Task: estimate the r2SCAN result for calcium titanate-type MgAl₂O₄.
Answer: d_max from O to its first coordination shell 2.016 Å

Task: estimate the SevenNet-l3i5 (machine-learned potential) result for ZrTiCu [P4/mmm] (remark: without LO-TO splitting).
Answer: highest Γ-point phonon frequency 220 cm-1

Task: estimate the PET-OMAD-S (machine-learned potential) result for SiGe₇ [P4̄m2].
Answer: lowest optical phonon frequency at Γ (imaginary shown as negative) 67.65 cm-1

Task: estimate the PBEsol result for Cs2K3LiF6 [C2].
Answer: lowest optical phonon frequency at Γ (imaginary shown as negative) -117.7 cm-1, ε_∞ (isotropic average) 2.182 and zero-frequency electronic refractive index (directional average) 1.477

Q: What does PBEsol give for Nb₂CuCS₂ [P3m1] (under 2.5 GPa)?
A: The average volume per atom is 14.1 Å^3/atom.

Q: What does AM05 give for KRbBi2S4 [C2]?
A: The ΔH_f is -0.83 eV per atom.

Task: estimate the MACE-MPA-0 (machine-learned potential) result for BaZrO3 [I4/mcm] (+3% shear strain between [110] and [001]).
Answer: strain energy E_s 3.182 meV per atom and shear stress τ 2.258 GPa

Q: What does r2SCAN give for CaMnCoP₂ [I4̄m2]?
A: The lowest optical phonon frequency at Γ (imaginary shown as negative) is 182.1 cm-1.

Task: estimate the HISS result for NbCr₂C₂ [R3̄m] (remark: doubtful: the cell isn't fully relaxed).
Answer: near-Fermi-level density of states (DOS, window half-width ≈ 0.2 eV) 0.553 states/eV per atom

Q: What does PBEsol give for Ta₂WTiC₄ [Cmmm]?
A: The ΔH_f is -0.60 eV per atom.

Q: What does EAM (force field) give for PdAl2 [Fm-3m] (+6.75% shear strain between [110] and [001]) (remark: without LO-TO splitting)?
A: The highest Γ-point phonon frequency is 227 cm-1.

Task: estimate the PET-OMat-S (machine-learned potential) result for Sn₂CGe [P4̄m2].
Answer: average volume per atom 22.5 Å^3/atom